Calculations on SrCo2(PO4)2 [P-1] with r2SCAN+U yield a calculated least direct gap of 3.33 eV.